First-principles data

At the GGA-PBE level, RuWO4 [Cmmm] (-2% (010) epitaxial strain, {110} in tetragonal indexing) shows a length of lattice vector a of 6.681 angstrom, a lattice parameter b of 6.961 angstrom and a c lattice constant of 2.774 angstrom.